Simulation summary

At the r²SCAN on HSE06 geometries level, a Ge–C defect pair (Ge_Si–C_i) in silicon (Si) (charge -1, spin 1/2, about Cs symmetry, nucleus: Si with 4 Si at 2.37 to 2.44 Å, 3.37 Å from the atom with the most spin) shows a Voronoi atomic spin population ρ of 0.035 electrons.
According to r²SCAN on HSE06 geometries, a vacancy of Si in zinc-blende SiGe (space group F-43m) (an ordered alloy, charge +1, spin 1/2, about C3v symmetry, nucleus: Si with 4 Ge at 2.40 to 2.43 Å, 5.95 Å from the atom with the most spin, mean of 3 alike) (remark: sensitive to the k-mesh) has a Voronoi atomic spin population ρ of 0.023 electrons.
At the PBEsol on HSE06 geometries level, a Ti interstitial (Ti_i) in 4H-silicon carbide (space group P6_3mc, No. 186) (4H polytype, charge +3, spin 1/2, about Cs symmetry, nucleus: Si with 4 C at 1.77 to 2.13 Å and 1 Ti at 2.23 Å, 2.23 Å from the atom with the most spin) (remark: a mean over unlike nuclei or directions) shows a Voronoi atomic spin population ρ of 0.043 electrons.
At the r²SCAN on HSE06 geometries level, an As-vacancy complex (AsC–VC) in carbon (C) (space group Fd-3m, No. 227) (charge 0, spin 1/2, about C2h symmetry, nucleus: C with 3 C at 1.51 to 1.55 Å and 1 As at 1.99 Å, 2.74 Å from the atom with the most spin, mean of 2 alike) shows a Voronoi atomic spin population ρ of -0.016 electrons.
At the PBEsol on HSE06 geometries level, a B–Mg defect pair (BSi–MgSi) in alpha-quartz silica (space group P3_221, No. 154) (charge -2, spin 1/2, about C1 symmetry, nucleus: Si with 4 O at 1.59 to 1.63 Å, 3.09 Å from the atom with the most spin) shows a Voronoi atomic spin population ρ of 0.000 electrons.
According to PBEsol on HSE06 geometries, Si-site Fe (FeSi) in beta-silicon nitride (charge 0, spin 2, about Cs symmetry, nucleus: Fe with 4 N at 1.81 to 1.86 Å, part of the defect and with the most spin) (remark: the ground state is unsure) has a Voronoi atomic spin population ρ of 2.994 electrons.
According to r²SCAN on HSE06 geometries, a C–vacancy defect pair (CO–VO) in hafnium oxide (HfO2) (space group Pca2_1, No. 29) (charge -1, spin 1/2, on the O site with 3 Hf at a mean 2.10 Å and the O site with 4 Hf at a mean 2.18 Å, about C1 symmetry, nucleus: Hf with 5 O at 2.09 to 2.22 Å and 1 C at 2.10 Å, 3.91 Å from the atom with the most spin) (remark: this charge is never the stable one; the electron may be partly the host's own) has a Voronoi atomic spin population ρ of 0.134 electrons.
According to PBEsol on HSE06 geometries, the Zr self-interstitial (Zr_i) in monoclinic zirconia (space group P2_1/c, No. 14) (charge +3, spin 1/2, about C1 symmetry, nucleus: Zr with 7 O at 2.03 to 2.38 Å and 1 Zr at 2.57 Å, part of the defect and with the most spin) has a Voronoi atomic spin population ρ of 0.326 electrons.
At the r²SCAN on HSE06 geometries level, Sn-site Ti (TiSn) in cassiterite (tin dioxide) (charge +1, spin 1/2, about C2v symmetry, nucleus: Sn with 6 O at 2.06 to 2.09 Å, 4.2 Å from the atom with the most spin, mean of 4 alike) shows a Voronoi atomic spin population ρ of -0.001 electrons.
According to DD-PBE0 on HSE06 geometries, Si-site B (BSi) in hafnium silicate (HfSiO4) (space group I4_1/amd, No. 141) (charge +1, spin 1, about C2v symmetry, nucleus: Si with 4 O at 1.62 to 1.63 Å, 3.53 Å from the atom with the most spin, mean of 2 alike) (remark: a lower, rearranged state exists) has a Voronoi atomic spin population ρ of -0.001 electrons.
According to DD-PBE0 on HSE06 geometries, a vacancy of As next to a vacancy of Ga in zinc-blende GaAs (space group F-43m) (charge -1, spin 1/2, about Cs symmetry, nucleus: Ga with 4 As at 2.46 Å, 4.03 Å from the atom with the most spin, mean of 2 alike) (remark: this charge is never the stable one) has a Voronoi atomic spin population ρ of 0.018 electrons.
According to DD-PBE0 on HSE06 geometries, the P self-interstitial (P_i) in gallium phosphide (GaP) (charge 0, spin 1/2, about Cs symmetry, nucleus: P with 1 P at 2.10 Å and 3 Ga at 2.31 to 2.41 Å, 2.1 Å from the atom with the most spin) has a Voronoi atomic spin population ρ of 0.134 electrons.
According to r²SCAN on HSE06 geometries, Fe on Si's site in Si2N2O (space group Cmc21) (charge -1, spin 5/2, about C1 symmetry, nucleus: Si with 1 O at 1.63 Å and 3 N at 1.67 to 1.74 Å, 2.98 Å from the atom with the most spin, mean of 2 alike) has a Voronoi atomic spin population ρ of 0.016 electrons.